First-principles data

With r2SCAN, we obtain for F-segregated Cu(111)/Ti(0001) coincidence interface (most stable site, 1 solute atom per 0.66 nm² of interface area, commensurate at 4:3 surface cells, rotation 30°, ε(Ti) = -0.6% and -0.6%) (remark: an idealized interface, with no sites tried inside the Ti) a minimum F-Ti distance from the solute of 1.96 Å, a Hirshfeld spin moment of the F solute of 0.00 μB and a F solute Voronoi volume of 11.2 Å3.